Calculated properties

Within rev-vdW-DF2//r2SCAN+rVV10, atomically adsorbed hydrogen on bare α-MoO₃(010) (at an adsorbate coverage of 0.77 per square nanometre) (remark: not checked against measurements) is found to have an adsorption energy E_ads (negative = exothermic) of -2.99 eV and an Ead referenced to 0.5 H₂ of -0.56 eV.

The In-Pd pair (In on Cu's site and Pd on Cu's site) in Cu [Fm3̄m, no. 225] (108-site supercell, pair separation 2.63 Å, lattice-site separation 2.53 Å, 4 common host neighbors) was studied in r²SCAN, where its change in total relaxation volume on association of the two defects equals 0.2 Å^3, its greatest distance moved by a host atom equals 0.11 angstrom, its Bader charge on In equals 0.48 e, its shortest indium-copper distance equals 2.58 angstrom, its In off-site displacement equals 0.04 angstrom and its Bader charge on Pd equals -0.45 e.